{"compound": "the 180° domain wall on (010) in polar orthorhombic (Pca21) ZrO2", "system": "with the tetragonal pattern reversed and the polar layers shifted by half a cell, strained across the polar axis by -1.5% along a and 0% along b", "method": "PBEsol", "remark": "not checked against measurements; the cell's two walls differ", "domain-wall energy [mJ/m²]": 175.3, "energy barrier for collective wall migration by one step (O remains in its cation tetrahedron) [mJ/m²]": 285.8}
{"compound": "gaseous MoPhCl5⁻", "system": "doublet, anion of: pentachloro(phenyl)molybdenum", "method": "ωB97X-D3(BJ)", "minimum Hirshfeld spin population on any Cl atom": -0.01, "most positive spin population of an individual chlorine atom from Hirshfeld analysis": 0.06}
{"compound": "scission of SiF2I* into SiFI* and F* on the (100) face of the δ phase of Ni2Si terminated by Ni (axes b < a < c)", "method": "harmonic transition-state theory on rev-vdW-DF2", "remark": "this method missed its lab check on barriers; an adsorbate has partly split", "log10 of the reverse rate coefficient in s⁻¹ per surface site at 300 °C, for unit coverages of the reacting species": 7.1}
{"compound": "Si0.5Ge0.5(100)-(2×1) slab with one H adsorbed on each atom of the surface dimers", "system": "tetrakis(dimethylamido)hafnium adsorbed, 1.22 nm² cell", "method": "transition-state theory on HSE06-D3(BJ)//r²SCAN+rVV10", "remark": "not checked against measurements; one random arrangement of the alloy", "log10(k_des/s⁻¹) for molecular desorption at 150 °C": 10.2, "log10(k_des/s⁻¹) for molecular desorption at 250 °C": 11.9, "log10(k_des/s⁻¹) for molecular desorption at 350 °C": 13.0}
{"compound": "the aqueous cleavage of the Sn-O bond of Sn(OH)3-OZn(OH)(H2O)2 (a cluster model of an oxide of In, Ga, Zn or Sn, such as IGZO or ITO) by OH⁻", "system": "3 further explicit waters, etchant at 1 mol/L, hydrolysis", "method": "LC-ωPBE-D3(BJ)/SMD//B3LYP-D4", "remark": "this method missed its lab check; the metal has fewer neighbors than in many solids, so may react far more easily than its film; the metal may hold too few waters; ωB97M-V's barriers on metals are below measured ones; forms with a further bridge, which can be much lower, were left out", "ΔG‡ at 25 °C (maximum rise in G from the reactants or any prior minimum) [kJ mol⁻¹]": 54.5, "log10 of the Eyring rate constant per bond (s⁻¹) at 25 °C and 1 M etchant": 3.2}
{"compound": "gaseous BCl2", "system": "name: boron dichloride", "method": "r²SCAN-D4//ωB97X-D3(BJ)", "remark": "not checked against measurements", "ionization energy without geometry relaxation [eV]": 8.91, "VEA [eV]": 0.42, "adiabatic EA [eV]": 1.09, "VDE of the anion [eV]": 1.86}
{"compound": "freestanding 1T-PtSe2 monolayer with one Au adatom", "method": "HSE06", "remark": "not checked against measurements", "binding energy of the free neutral atom to the sheet (positive if bound) [eV]": 0.92}
{"compound": "Ru(0001)-p(2×2)-O (θ = 1/4, hcp sites)", "system": "O atom (bonded to C and Si, and to Ru of the surface; one of 2 alike) of intact adsorbed Si(OEt)4, coverage 0.99 per nm²", "method": "PBEsol ΔSCF on r²SCAN+rVV10 geometries", "remark": "not checked against measurements", "core-level O 1s binding-energy shift (relative to O bonded to C and Si in gaseous Si(OEt)4, after adding the adsorbate-free surface's work function) [eV]": 0.09}